First-principles data

harmonic transition-state theory on RPBE//rev-vdW-DF2 gives the reaction SiH2I2* → SiH2I* + I* on Si-terminated CoSi2(111) precovered with 3.6 CO per nm² (1.12 nm² cell) (remark: any barrier to entering the layer is left out) a log10 of the reaction probability per collision from the gas (300 °C, if the layer doesn't block it) of -12.4.